First-principles data

La2Co3Ni7 [P6/mmm]
functional: r2SCAN meta-GGA
maximum magnetic moment on an individual atom: 1.90 Bohr magnetons
μ0M: 0.49 T
abs(P(EF)): 65 %
energy advantage of parallel spin alignment over the best alternative arrangement: 23 meV per magnetic atom

Fe4GeO8 [P-6m2, hexagonal]
functional: r²SCAN+U
maximum magnetic moment on an individual atom: 3.67 Bohr magnetons
μ0M: 0.00 T
energy advantage of parallel spin alignment over the best alternative arrangement: -226 meV per magnetic atom

Ca2RuO6H3 [R3, rhombohedral]
functional: r²SCAN+rVV10
maximum magnetic moment on an individual atom: 1.47 Bohr magnetons
μ0M: 0.00 T
energy advantage of parallel spin alignment over the best alternative arrangement: -1 meV per magnetic atom

NiCo3 [P63/mmc, hexagonal]
functional: r2SCAN meta-GGA
maximum magnetic moment on an individual atom: 1.94 Bohr magnetons
μ0M: 1.67 T
abs(P(EF)): 48 %
energy advantage of parallel spin alignment over the best alternative arrangement: 122 meV per magnetic atom

Au4MnSc [P4/mmm, tetragonal]
functional: r2SCAN meta-GGA
maximum magnetic moment on an individual atom: 4.21 Bohr magnetons
μ0M: 0.00 T
abs(P(EF)): 0.00 %
energy advantage of parallel spin alignment over the best alternative arrangement: -13 meV per magnetic atom

MnInO5As [P-1, triclinic]
functional: r²SCAN+U+rVV10
maximum magnetic moment on an individual atom: 4.20 Bohr magnetons
energy advantage of parallel spin alignment over the best alternative arrangement: -14 meV per magnetic atom

Mg3CrTi2N6 [P2/c]
functional: DFT (PBEsol)
maximum magnetic moment on an individual atom: 1.39 Bohr magnetons
μ0M: 0.00 T
abs(P(EF)): 0.00 %
energy advantage of parallel spin alignment over the best alternative arrangement: -9 meV per magnetic atom

CoZnO2 [P3m1, trigonal]
functional: r²SCAN+U
maximum magnetic moment on an individual atom: 2.47 Bohr magnetons
μ0M: 0.00 T
energy advantage of parallel spin alignment over the best alternative arrangement: -46 meV per magnetic atom

IrHfPtO6 [P21/c, monoclinic]
functional: r²SCAN+rVV10
maximum magnetic moment on an individual atom: 0.07 Bohr magnetons
μ0M: 0.02 T
abs(P(EF)): 11 %

Cu2Ni2Co [R-3m, rhombohedral]
functional: r2SCAN meta-GGA
remark: the magnetic order is undecided
maximum magnetic moment on an individual atom: 2.01 Bohr magnetons
μ0M: 0.70 T
abs(P(EF)): 62 %
energy advantage of parallel spin alignment over the best alternative arrangement: 0.0 meV per magnetic atom

FeMoSi [Ama2, orthorhombic]
functional: r2SCAN meta-GGA
maximum magnetic moment on an individual atom: 1.70 Bohr magnetons
μ0M: 0.00 T
abs(P(EF)): 0.00 %
energy advantage of parallel spin alignment over the best alternative arrangement: -7.4 meV per magnetic atom

CrGa2O5 [P2/m, monoclinic]
functional: r²SCAN+U
remark: the magnetic order is undecided
maximum magnetic moment on an individual atom: 2.16 Bohr magnetons
μ0M: 0.27 T
abs(P(EF)): 100 %
energy advantage of parallel spin alignment over the best alternative arrangement: 1 meV per magnetic atom